Simulation summary

## CoTe₂ (cobalt ditelluride) (space group Pnnm, No. 58), Cd atom occupying a Co lattice site (CdCo), 1 of 8 replaced
GGA-PBEsol results
density of electronic states g(E) within roughly 0.4 eV on either side of the Fermi level: 0.680 states/eV per atom